First-principles data

Sc2TiN2 (Immm) by DFT-HSE06 -> volume 12.8 Å³ per atom
GeSi5 (P3m1) by DFT-r2SCAN -> volume 20.5 Å³ per atom
AlNaRb2F6 (P-3m1, #164) by DFT-HSE06 -> volume 18.1 Å³ per atom
Ti2CuAs3 (P-4m2, #115) by rSCAN -> volume 16.0 Å³ per atom
PdLaGeN (P4/nmm, #129) by MACE-MPA-0 (machine-learned potential) -> volume 17.7 Å³ per atom
TiNiPd2 (P4/mmm), at 6 GPa by r2SCAN+rVV10 -> volume 13.2 Å³ per atom
PdY (Cmcm, #63) by DFT-r2SCAN -> volume 22.3 Å³ per atom
RbK5P2 (P3m1), -0.75% biaxial strain in the (0001) plane by Hartree-Fock -> volume 39.2 Å³ per atom
Zr3TiSSe7 (P3m1, #156) by r2SCAN+D3(BJ) -> volume 24.3 Å³ per atom
Fe4V3NbSb4 (P-43m, #215) by DFT-r2SCAN -> volume 16.3 Å³ per atom
NiAs-type TiAs (P63/mmc), at 6 GPa by PET-OMAD-S (machine-learned potential) (remark: doubtful: it relaxed to a cell whose proportions differ from the given one's by over 8%) -> volume 16.1 Å³ per atom
MgTiIrGa (F-43m) by DFT-r2SCAN -> volume 14.9 Å³ per atom
RhMoNbTa (P4mm, #99) by PET-OMat-S (machine-learned potential) -> volume 16.6 Å³ per atom
RbGeH3 (P2_1/m, #11) by DFT-PBEsol -> volume 17.6 Å³ per atom
GaMn2Ti (Fm-3m, #225) by DFT-r2SCAN (remark: doubtful) -> volume 14.2 Å³ per atom
ZnCoZr (Cmcm, #63) by OFR2 -> volume 14.9 Å³ per atom
Ta3WO6 (R3) by HSE12 -> volume 11.1 Å³ per atom
NiCr4AgSe8 (F-43m, #216) by DFT-PBEsol (remark: doubtful) -> volume 19.5 Å³ per atom
Na2MgCdAs2 (P-4m2) by DFT-PBEsol -> volume 22.9 Å³ per atom
Ni4PdPt3 (I4/mmm) by DFT-r2SCAN -> volume 13.1 Å³ per atom
NbHfZrN3 (P3m1, #156) by rev-vdW-DF2 -> volume 11.5 Å³ per atom
GaTiSc2C (P4/mmm, #123) by HISS -> volume 16.3 Å³ per atom
LiZn2GaMg (I-4m2) by AM05 -> volume 18.7 Å³ per atom
Ca6La3SrBa2 (I4mm, #107) by HISS -> volume 47.9 Å³ per atom
ZrMoSiGe (Pmm2) by PET-OMAD-S (machine-learned potential) (remark: doubtful: it relaxed to a cell whose proportions differ from the given one's by over 8%) -> volume 17.0 Å³ per atom
GaAg3 (Pm-3m, #221) by PET-OMat-S (machine-learned potential) -> volume 17.5 Å³ per atom
ZrTa2Ge6 (C222, #21) by SevenNet-l3i5 (machine-learned potential) -> volume 17.1 Å³ per atom
GeSi6C (R3m, #160), at 15 GPa by HSE12s+SOC -> volume 16.1 Å³ per atom
Sc2O2Se (P-3m1, #164), -1% uniaxial strain along [0001] by SevenNet-l3i5 (machine-learned potential) -> volume 14.7 Å³ per atom
PdSrAs (P6_3/mmc, #194) by DFT-r2SCAN -> volume 23.7 Å³ per atom
BeZn3SeTeS2 (Pmm2) by DFT-PBEsol -> volume 20.5 Å³ per atom
MnScAsO (P4/nmm, #129), -0.5% biaxial strain in the (001) plane by DFT-r2SCAN -> volume 15.3 Å³ per atom